{"formula": "Sr2La2O5", "sg": "Cmce", "case": "(110) surface", "xc": "DFT-r2SCAN", "remark": "may be polar", "surface energy γ [J/m²]": 1.16}
{"formula": "K2PtS2", "sg": "Immm", "case": "temperature: 600, bands: hse06, carriers: electrons, doping: 19", "xc": "r2SCAN's bands fitted to HSE06's (with spin-orbit coupling)", "SOC-included HSE06 gap of the input bands [eV]": 2.42}
{"formula": "zirconium oxide (Zr3O2)", "sg": "R-3c, #167", "case": "(0001) surface plane", "xc": "DFT-r2SCAN", "surface energy γ [J/m²]": 1.76}
{"formula": "chalcopyrite LiInTe2", "sg": "I-42d, #122", "xc": "r2SCAN+rVV10", "hydrostatic charge constant (dh) [pC/N]": 0.0, "maximum shear piezoelectric coefficient [pC/N]": 4.68, "k²_max (thickness-shear mode) [%]": 0.3}